With DFT-HSE06, we obtain for actinium oxybromide (AcOBr) [P4/nmm] a computed band gap of 5.49 eV.

With DFT-HSE06, we obtain for a (100) slab of VGa3 [I4/mmm] (9.2 Å slab) a computed band gap of 0.00 eV.

Calculations on the (100) surface of Ni2SnSb [Pbcm] (7.9 Å film) with DFT-HSE06 yield a computed band gap of 0.00 eV.

Calculations on BaY3Ru [Pmma] with DFT-PBEsol yield a computed band gap of 0.00 eV.

With DFT-PBEsol, we obtain for a (010) slab of copper germanium telluride (Cu2GeTe3) [Imm2] (12.6 Å slab) a computed band gap of 0.00 eV.

With r²SCAN-L, we obtain for the (10-10) surface of Sc2Pd3Al [P-3m1] (11.7 Å film) a computed band gap of 0.00 eV.

With SOGGA, we obtain for the (100) surface of BaAuAl2Ge [I4mm] (6.6 Å film) a computed band gap of 0.00 eV.

Calculations on a (11-20) slab of Sc2CuGa3 [P3m1] (10.5 Å slab) with r²SCAN+D3(BJ)-ATM yield a computed band gap of 0.00 eV.

Calculations on a (11-20) thin film of SrGeF (thickness: approx. 8 Å, indexing: ordered cell, substitution: Pb for outermost Ge) with DFT-r2SCAN yield a computed band gap of 0.40 eV.

Calculations on the (11-20) surface of AgCrTe2 [R-3m] (7.9 Å film) with PBEsol+DMFT yield a computed band gap of 0.00 eV.

With DFT-PBEsol, we obtain for a (11-20) slab of MgCd3Se3Te [P3m1] (10.9 Å slab) a computed band gap of 1.39 eV.

When bulk YIr3 (R-3m) is measured, the band gap is 0 eV (a metal, no gap). With vdW-DF-cx, we obtain for the (100) surface of YIr3 [C2/m] (4.3 Å film) a computed band gap of 0.00 eV.

Calculations on a (100) slab of Mg2ZrRh [I4/mmm] (10.7 Å slab) with HISS yield a computed band gap of 0.00 eV.

With DFT-HSE06, we obtain for an isolated sheet of Pb4O2SBr2 [C2/m] (1 monolayer) a computed band gap of 2.50 eV.

With r²SCAN+rVV10, we obtain for an isolated sheet of PbBi2Po4 [R-3m] (1 monolayer) a computed band gap of 0.73 eV.

With DFT-HSE06, we obtain for a (100) slab of YSc4AlN6 [C2/m] (9.5 Å slab) (remark: doubtful: the cell's symmetry or starting geometry may have kept it from a lower structure) a computed band gap of 1.56 eV.

With DFT-PBEsol, we obtain for a (001) slab of potassium tribromide (KBr3) [P-1] (7.0 Å slab) a computed band gap of 2.17 eV.

With HSEsol, we obtain for a (010) thin film of V4Ni2P3 (~10 Å slab cut parallel to {10-10} of the hexagonal parent structure, with Ta occupying the outermost V sites) a computed band gap of 0.00 eV.

Calculations on FrCdP [P4/nmm] with DFT-HSE06 yield a computed band gap of 0.80 eV.

With DFT-HSE06, we obtain for a (10-10) slab of Y3Ni2CuAl3 [P-62m] (18.1 Å slab) a computed band gap of 0.00 eV.

Calculations on a (0001) slab of PdAu12In6 [R-3] (8.0 Å slab) with DFT-HSE06 yield a computed band gap of 0.00 eV.

With DFT-PBEsol, we obtain for a (0001) slab of RuIr2Si2 [P-3m1] (10.2 Å slab) a computed band gap of 0.00 eV.

With DFT-PBEsol, we obtain for a (001) slab of Na2AgCl3 [I4/mmm] (8.3 Å slab) a computed band gap of 2.03 eV.

With DFT-HSE06, we obtain for Ta4Mo5 [I4/mmm] a computed band gap of 0.00 eV.